Crystal & Space group & Case & Method & Remark & Result \\
\hline
hexagonal Hf2MnCo3 & P6_3/mmc & zirconium substituting for hafnium, 1 out of 12 & SOGGA & not the ground state & average DOS within approximately ±0.4 eV of the Fermi level 1.187 states/eV per atom; spin polarization P close to the Fermi level -12.89 %; total magnetization of the cell 20.11 μ_B; largest atomic spin magnetic moment 2.099 μ_B \\
orthorhombic HfZr3 & Pmm2 & neutral carbon interstitial, cell size N_atoms = 32 & HSE06 & - & average DOS within approximately ±0.4 eV of the Fermi level 0.599 states/eV per atom \\